DFT-LDA run on ZrNiGe₄ (zirconium nickel germanide) (space group P4/mmm) finished: density of states N(E) averaged over approximately E_F ± 0.2 eV = 0.445 states/eV per atom
r2SCAN meta-GGA run on LaPdSn2 (space group Pnma) finished: mean atomic volume = 24.6 A^3/atom
rev-vdW-DF2 run on YSCl (space group Pmmn) finished: theoretical smallest valence-to-conduction band gap at the same k-point = 2.778 eV
DFT (PBE) run on Dy₃V₁₃C₂ (dysprosium vanadium carbide) (space group P6/mmm) finished: unit-cell parameter a = 5.428 Å, unit-cell parameter c = 10.82 Å
HSEsol run on ZrTiSn2Se2 (space group P4mm) finished: density of states N(E) averaged over approximately E_F ± 0.2 eV = 0.230 states/eV per atom
r2SCAN meta-GGA run on Ge₃Si₂C (space group Cm) finished: mean atomic volume = 17.6 A^3/atom
MACE-MPA-0 (machine-learned potential) run on Ba2FeF6 (space group I4/mmm) (remark: doubtful: it relaxed to a cell whose proportions differ from the given one's by over 8%) finished: elastic constant C44 = 14.64 GPa, VRH Poisson's ratio = 0.361, speed of sound (longitudinal, polycrystalline) = 3.948 km/s, polycrystalline shear wave velocity = 1.840 km/s, Debye temperature (elastic) = 242.0 K
GW (G₀W₀@PBE) run on WTeO₆ (space group P3) finished: median ħω of optical transitions = 6.519 eV
HSE06 hybrid DFT run on PbBa₄SeI₂ (space group P2/m), (001) plane strained biaxially by -3% finished: theoretical band gap = 0.00 eV
rVV10 run on TaHf₂S₅Te (space group P3m1), (0001) plane strained biaxially by +1.6% finished: mean atomic volume = 23.5 A^3/atom
SevenNet-0 (machine-learned potential) run on Sr-Ca-Pd-Sn compound SrCaPd₈Sn₄ (space group I422) finished: elastic constant C44 = 22.14 GPa, VRH Poisson's ratio = 0.424, speed of sound (longitudinal, polycrystalline) = 3.917 km/s, polycrystalline shear wave velocity = 1.423 km/s, Debye temperature (elastic) = 175.9 K
DFT (PBEsol) run on Rb5CuO2Te (space group P4/mmm) finished: electron effective mass m* = 0.50 m0
DD-RSH-CAM+SOC run on Cu2B2S2TeSe (space group C2) finished: theoretical band gap = 2.29 eV
PET-OMat-S (machine-learned potential) run on Au-Mg compound Au₃Mg₄ (space group I4/mmm) finished: mean atomic volume = 18.6 A^3/atom
HSE06 hybrid DFT run on Sc-Au-Ni-Zn compound Sc₄AuNi₂Zn (space group R-3m) finished: theoretical band gap = 0.00 eV
HSE06 hybrid DFT run on Ir-Ni compound IrNi₅ (space group P-62m) finished: theoretical band gap = 0.00 eV
r2SCAN meta-GGA run on LiAgAl₂Se₄ (lithium silver aluminum selenide) (space group I-4) finished: Debye temperature (elastic) = 248.1 K
CAM-B3LYP run on AuSrTeF (space group P4/nmm) finished: theoretical band gap = 3.97 eV
HSE06 hybrid DFT run on Y₂TeS (space group R-3m) (remark: without LO-TO splitting) finished: top zone-centre optical mode = 315 1/cm
r2SCAN meta-GGA run on Y-Co-Sn compound Y₃Co₂Sn₃ (space group C2/m), (001) plane strained biaxially by -1.5% finished: mean atomic volume = 21.8 A^3/atom
CHGNet 0.3.0 (machine-learned potential) run on La4PSbAs2 (space group Cmmm), -2.25% biaxial strain in the (001) plane finished: mean atomic volume = 29.5 A^3/atom
r2SCAN meta-GGA run on AlGa₂As₂Sb (space group P3m1) finished: mean atomic volume = 24.9 A^3/atom
DFT (PBEsol) run on epsilon-bismuth(III) oxide, (001) plane strained biaxially by -3.6% finished: m_h* (harmonic average over directions) = 0.687 m0, strain energy = 15.65 meV atom⁻¹, ⟨σ_∥⟩ (tension positive) = -3.878 GPa
PBE0 run on cadmium sulphide (space group P6₃mc) finished: theoretical smallest valence-to-conduction band gap at the same k-point = 2.933 eV [experimental value: CdS (β, zincblende, F-43m): band gap 2.5 eV]